SiHI2 adsorbed on Ru/Si-terminated CsCl-type RuSi(110) precovered with 12.3 F per nm², 0.97 nm² cell by rev-vdW-DF2 (remark: the surface itself rearranges; the layer rearranges into a lower form than its reference; the layer has a lower arrangement that the search missed; may include a further rebuilding of the surface) → d_min(Si–Ru), adsorbate Si to surface Ru 2.41 Å, d_min(Si_ads-Si_surf) 2.58 Å, d_min(H–Ru), adsorbate H to surface Ru 1.78 Å, d_min(I–Ru), adsorbate I to surface Ru 2.84 Å, d_min(I–Si), adsorbate I to surface Si 3.11 Å, r_max(I–Si), adsorbate-internal bonds 2.63 Å